Computed values

Compound & System & Theory & Remark & E$_{B}$(Al 2p3/2) (adsorbate-free surface E$_{vac}$ = 0, calibrated to one experimental line) [eV] \\
\hline
AlN(0001) with 75% F coverage relative to the top-layer Al sites & surface Al atom (bonded to 3 N, and to C of the adsorbate; 1.7 Å below the adsorbate-free surface's top heavy atom; one of 2 alike) beside intact adsorbed AlMe3, adsorption density 1.00 nm⁻² & PBEsol ΔSCF on r²SCAN+rVV10 geometries & its lab check passed, but had no case like this; the slab has an unscreened polarization field; the slab's own field lowers the top's lines by roughly 0.55 eV against the substrate's; its calibration, in a metal, may not carry over; a bond of the surface opens & 79.74 \\